DFT results

DFT (r2SCAN) gives S segregated at the Σ3 (112)[11̄0] symmetric tilt grain boundary in fcc Ir (most stable interstitial site, one solute atom per 0.72 nm²) (remark: this method missed its lab check) a segregation energy relative to a substitutional site in bulk Ir (negative = favorable segregation) of -0.46 eV.

DFT (r2SCAN) gives S at the Ir(111)/TiN(001) coincidence interface (substituting for Ir 0.9 Å from the interface plane, one solute atom per 1.02 nm², matched at 16:11 surface cells, rotated by 4.3°, TiN strained by 3.6% and 0.3%) (remark: not checked against measurements; an idealized interface, with no sites tried inside the TiN) a segregation energy relative to a substitutional site in bulk Ir (negative = favorable segregation) of -1.42 eV.

DFT (r2SCAN) predicts that Cl at the Ir(111)/α-Al₂O₃(0001) coincidence interface with Al-terminated α-Al₂O₃ (substituting for Ir 3.8 Å from the interface plane, one solute atom per 0.77 nm², matched at 3:1 surface cells, rotated by 30°, Al2O3 strained by -1.1% and -1.1%) (remark: not checked against measurements; an idealized interface, with no sites tried inside the Al2O3; the cell's two interfaces act on each other across the thin layer) has a segregation energy relative to a substitutional site in bulk Ir (negative = favorable segregation) of -0.28 eV.